Simulation summary

compound	symmetry	system	theory	remark	ΔE_sub [eV]
TaRuRhNi	Pmmm	Pt-for-Ru substitution, 1 in 8	optB86b-vdW	doubtful: it includes the strain energy of another functional's geometry	-0.94